crystal	space group	system	method	calculated widest gap near the Fermi level [eV]	calculated gap between filled and empty levels [eV]
monoclinic sodium hydroxide	No. 11	V_H^{0} center, 24 atoms per supercell	PBEsol	2.725	0.136